DFT results

With rev-vdW-DF2, we obtain for CH$_{3}$C(O)CHC(O)O adsorbed on the Cu (111) facet a d(O_ads–Cu_surf), shortest of 1.97 Å, a d(C_ads–Cu_surf), shortest of 2.18 Å, a r$_{max}$(C–C), adsorbate-internal bonds of 1.50 Å and a maximum C-O bond length within the adsorbate of 1.30 Å.